First-principles data

Crystal	Symmetry	Method	Result
BaSrGa4O8	Imm2, #44	r²SCAN	rms atomic displacement of barium per Cartesian direction at 298 K 0.106 Å; rms atomic displacement of strontium per Cartesian direction at 298 K 0.087 Å; rms atomic displacement of gallium per Cartesian direction at 298 K 0.078 Å; rms atomic displacement of oxygen per Cartesian direction at 298 K 0.105 Å
La2Pd2O5	P4_2/m, #84	r²SCAN	rms atomic displacement of lanthanum per Cartesian direction at 298 K 0.070 Å; rms atomic displacement of palladium per Cartesian direction at 298 K 0.063 Å; rms atomic displacement of oxygen per Cartesian direction at 298 K 0.078 Å
Ba2La(CO3)3F	P2_1/m, #11	r²SCAN	rms atomic displacement of barium per Cartesian direction at 298 K 0.091 Å; rms atomic displacement of lanthanum per Cartesian direction at 298 K 0.077 Å; rms atomic displacement of carbon per Cartesian direction at 298 K 0.088 Å; rms atomic displacement of oxygen per Cartesian direction at 298 K 0.111 Å; rms atomic displacement of fluorine per Cartesian direction at 298 K 0.116 Å
NiScF6	R-3, #148	r2SCAN+U	rms atomic displacement of nickel per Cartesian direction at 298 K 0.078 Å; rms atomic displacement of scandium per Cartesian direction at 298 K 0.082 Å; rms atomic displacement of fluorine per Cartesian direction at 298 K 0.114 Å